r2SCAN run on Li2Ge2O5 [C2/m] finished: calculated density = 4.66 g cm⁻³, energy of cohesion = 4.75 eV/atom
r2SCAN run on Li2TiGeO5 [Pmn21] finished: calculated density = 3.68 g cm⁻³, decomposition energy ΔEd (compound minus competing phases) = 1 meV/atom, energy of cohesion = 5.41 eV/atom
r2SCAN run on Be2Al4BC3 [R-3m] finished: calculated density = 2.74 g cm⁻³, energy of cohesion = 5.20 eV/atom, total DOS at the Fermi energy = 0.169 per eV per atom
r2SCAN run on Li4CaN3H3 [Imm2] finished: calculated density = 1.79 g cm⁻³, decomposition energy ΔEd (compound minus competing phases) = 38 meV/atom, energy of cohesion = 3.34 eV/atom
PBEsol run on LiZnAl2 [P4/mmm] finished: calculated density = 3.45 g cm⁻³, total DOS at the Fermi energy = 0.29 per eV per atom
r2SCAN run on Pt2ZnAl2Si [P-4m2] finished: calculated density = 8.91 g cm⁻³, energy of cohesion = 4.86 eV/atom, total DOS at the Fermi energy = 0.366 per eV per atom
r2SCAN+rVV10 run on Cs2NiAs2 [Cmcm] finished: calculated density = 5.05 g cm⁻³, energy of cohesion = 3.08 eV/atom
r2SCAN run on Ca2MgNi3N3 [Amm2] finished: calculated density = 4.16 g cm⁻³, energy of cohesion = 4.41 eV/atom, total DOS at the Fermi energy = 0.364 per eV per atom
r2SCAN run on LiIO2F2 [Pnna] finished: calculated density = 4.17 g cm⁻³, decomposition energy ΔEd (compound minus competing phases) = -3 meV/atom, energy of cohesion = 3.23 eV/atom
r2SCAN run on PtZr2N2 [I4/mmm] finished: calculated density = 10.40 g cm⁻³, energy of cohesion = 6.88 eV/atom, total DOS at the Fermi energy = 0.404 per eV per atom
r2SCAN run on AcBiO2Se [Cm] finished: calculated density = 8.45 g cm⁻³, decomposition energy ΔEd (compound minus competing phases) = 11 meV/atom, energy of cohesion = 5.01 eV/atom
r2SCAN+rVV10 run on BaCu2As2 [I4/mmm] finished: calculated density = 6.73 g cm⁻³, decomposition energy ΔEd (compound minus competing phases) = 6 meV/atom, energy of cohesion = 3.95 eV/atom, total DOS at the Fermi energy = 0.46 per eV per atom
r2SCAN run on Sr3Ca3P2Cl6 [I213] finished: calculated density = 2.72 g cm⁻³, decomposition energy ΔEd (compound minus competing phases) = 14 meV/atom, energy of cohesion = 4.20 eV/atom
r2SCAN run on ThRh2Si2 [I4/mmm] finished: calculated density = 9.62 g cm⁻³, decomposition energy ΔEd (compound minus competing phases) = -62 meV/atom, energy of cohesion = 6.37 eV/atom, total DOS at the Fermi energy = 0.54 per eV per atom
r2SCAN run on Sr5Ga5Si3H2 [R3m] finished: calculated density = 4.22 g cm⁻³, energy of cohesion = 3.35 eV/atom, total DOS at the Fermi energy = 0.292 per eV per atom
r2SCAN+rVV10 run on Sr2RuH6 [Fm-3m] finished: calculated density = 4.35 g cm⁻³, decomposition energy ΔEd (compound minus competing phases) = -252 meV/atom, energy of cohesion = 3.44 eV/atom [experimental value: density = 4.25 g/cm³ (fluorite-type metal lattice)]
r2SCAN+rVV10 run on K2TlTe6 [I4/mmm] finished: calculated density = 5.23 g cm⁻³, decomposition energy ΔEd (compound minus competing phases) = 52 meV/atom, energy of cohesion = 2.63 eV/atom, total DOS at the Fermi energy = 0.30 per eV per atom
PBE run on MgZr2Re [Fm-3m] finished: calculated density = 8.41 g cm⁻³, decomposition energy ΔEd (compound minus competing phases) = 43 meV/atom, energy of cohesion = 5.53 eV/atom, total DOS at the Fermi energy = 0.66 per eV per atom
r2SCAN run on LaYAu2 [Amm2] finished: calculated density = 10.03 g cm⁻³, decomposition energy ΔEd (compound minus competing phases) = 20 meV/atom, energy of cohesion = 4.63 eV/atom, total DOS at the Fermi energy = 0.63 per eV per atom
r2SCAN+rVV10 run on Ba2Rh3Pd [R-3m] finished: calculated density = 9.45 g cm⁻³, decomposition energy ΔEd (compound minus competing phases) = 6 meV/atom, energy of cohesion = 4.67 eV/atom, total DOS at the Fermi energy = 0.59 per eV per atom
r2SCAN run on ZrNiIr2 [P4/mmm] finished: calculated density = 15.08 g cm⁻³, decomposition energy ΔEd (compound minus competing phases) = 19 meV/atom, energy of cohesion = 6.81 eV/atom, total DOS at the Fermi energy = 0.70 per eV per atom
r2SCAN run on K2NbO3(OH) [Cc] finished: calculated density = 3.70 g cm⁻³, decomposition energy ΔEd (compound minus competing phases) = -11 meV/atom, energy of cohesion = 5.01 eV/atom
r2SCAN+rVV10 run on K2Te3 [Pnma] finished: calculated density = 4.16 g cm⁻³, decomposition energy ΔEd (compound minus competing phases) = -29 meV/atom, energy of cohesion = 2.73 eV/atom
r2SCAN run on ScSiCl [P4/nmm] finished: calculated density = 3.13 g cm⁻³, decomposition energy ΔEd (compound minus competing phases) = 95 meV/atom, energy of cohesion = 4.71 eV/atom, total DOS at the Fermi energy = 0.27 per eV per atom